DFT results

When ScTe2 (C2/m) is calculated with PBEsol, the electronic density of states near the Fermi level (within about 0.4 eV) is 0.369 states/eV per atom. We ran vdW-DF2 on AlCu2Ti (P4mm) and found that its electronic density of states near the Fermi level (within about 0.4 eV) is 0.476 states/eV per atom. We ran SOGGA on IrMn8Nb3 (P3m1) and found that its electronic density of states near the Fermi level (within about 0.4 eV) is 1.263 states/eV per atom. We ran mBEEF on RbSe2V (Fddd) and found that its electronic density of states near the Fermi level (within about 0.4 eV) is 0.536 states/eV per atom, its degree of spin polarisation around EF is 32.14 % and its largest atomic spin magnetic moment is 1.618 Bohr magnetons. When the neutral Si vacancy (VSi) in Cr2Si3Ti3 (P6_3/mcm) (32 atoms/cell) is calculated with mBEEF (remark: doubtful: the average over energy may be far from the value at the Fermi level itself, and can even change the other way), the electronic density of states near the Fermi level (within about 0.4 eV) is 0.680 states/eV per atom. When an Al substitutional on Ge (AlGe) (4-fold site) in AgGe3La2Zn4 (C222) (site fraction 1/9) is calculated with PBEsol, the electronic density of states near the Fermi level (within about 0.4 eV) is 0.320 states/eV per atom. When Ag substituting for Cu in SrCu4As2 (P42/mnm) (1 in 16) is calculated with PBEsol, the electronic density of states near the Fermi level (within about 0.4 eV) is 0.252 states/eV per atom. When Ni substituting for Ge in Cu2Sb-type MnAlGe (P4/nmm) (25% Ni) is calculated with MS-B86bl, the electronic density of states near the Fermi level (within about 0.4 eV) is 0.438 states/eV per atom, the degree of spin polarisation around EF is -14.06 %, the total spin moment per cell is 8.785 Bohr magnetons and the largest atomic spin magnetic moment is 2.205 Bohr magnetons. When a P substitutional on Bi (PBi) in indium bismuthide (P4/nmm) (P doping level: 25%) is calculated with r2SCAN (remark: doubtful: it relaxed to a cell whose proportions differ from the given one's by over 8%), the electronic density of states near the Fermi level (within about 0.4 eV) is 0.345 states/eV per atom. When Na substituting for Ti in C15 TiCo2 (Fd-3m) (1 in 8) is calculated with BEEF-vdW, the electronic density of states near the Fermi level (within about 0.4 eV) is 1.457 states/eV per atom. When a Hf substitutional on La (HfLa) in LaNi4Si (Cmmm) (site fraction 1/6) is calculated with r2SCAN+rVV10+SOC, the electronic density of states near the Fermi level (within about 0.4 eV) is 0.604 states/eV per atom. When ZrFePd4 (F-43m) is calculated with LAK, the electronic density of states near the Fermi level (within about 0.4 eV) is 0.886 states/eV per atom, the degree of spin polarisation around EF is -59.70 % and the largest atomic spin magnetic moment is 3.411 Bohr magnetons. We ran PBEsol on Al8CuPt3Ti4 (I4/mmm) (remark: doubtful: the average over energy may be far from the value at the Fermi level itself, and can even change the other way) and found that its electronic density of states near the Fermi level (within about 0.4 eV) is 0.486 states/eV per atom. When Ni2AgIn3 (Cmmm) is calculated with OFR2, the electronic density of states near the Fermi level (within about 0.4 eV) is 0.463 states/eV per atom. We ran HSE06 on Sr2Pd2Au2As2BiSb (Imma) and found that its electronic density of states near the Fermi level (within about 0.4 eV) is 0.349 states/eV per atom and its mixing energy relative to SrPdAuAsSb and SrPdAuAsBi in the P4/nmm structure is -4.075 meV atom⁻¹. When a Cl substitutional on O (ClO) in OZr3 (P6_322) (site fraction 1/6) is calculated with LDA, the electronic density of states near the Fermi level (within about 0.4 eV) is 0.730 states/eV per atom. We ran r2SCAN+D3(BJ)+SOC on a P substitutional on Bi (PBi) in AsBi2Zr6 (P31m) (site fraction 1/6) and found that its electronic density of states near the Fermi level (within about 0.4 eV) is 0.712 states/eV per atom. When a Mg substitutional on Hf (MgHf) in CdI2-type hafnium ditelluride (Mg doping level: 25%) is calculated with LDA, the electronic density of states near the Fermi level (within about 0.4 eV) is 0.476 states/eV per atom. We ran r2SCAN on a Cd substitutional on Pd (CdPd) in GeLaPd2 (Pnma) (site fraction 1/16) and found that its electronic density of states near the Fermi level (within about 0.4 eV) is 0.417 states/eV per atom. We ran HISS on C5Nb9Ta (P3m1) and found that its electronic density of states near the Fermi level (within about 0.4 eV) is 0.228 states/eV per atom. We ran r2SCAN on Ag2Au5Mg (C2/m) and found that its electronic density of states near the Fermi level (within about 0.4 eV) is 0.272 states/eV per atom. When Zr substituting for Ti (8-fold site) in Ti5Ge3O (P63/mcm) (1 in 20) is calculated with r2SCAN, the electronic density of states near the Fermi level (within about 0.4 eV) is 0.540 states/eV per atom. We ran PBEsol on Cd substituting for Sn (7-fold site) in Pt3Sn2 (Cmcm) (1 in 12) and found that its electronic density of states near the Fermi level (within about 0.4 eV) is 0.399 states/eV per atom. We ran PBEsol on an In substitutional on Ge (InGe) in Fe2Ge2Th (I4/mmm) (site fraction 1/10) and found that its electronic density of states near the Fermi level (within about 0.4 eV) is 0.846 states/eV per atom.